formula  system  functional  remark  ¹⁷O QCC (C_Q) [MHz]
low-density a-InGaZnO4 (ρ = 5.24 g/cm³)  O atom (bonded to 1 In, 1 Ga and 1 Zn; 3.99 Å from the defect) at an O vacancy (charge 0; the missing O was bonded to 1 In, 1 Ga and 1 Zn; nearest metals Ga at 1.5 Å, Zn at 1.7 Å, In at 2.3 Å, Zn at 3.0 Å and Zn at 3.2 Å)  LAK on r²SCAN geometries  such values missed their lab check; a learned potential made the glass; the structure isn't a minimum in HSE06  3.41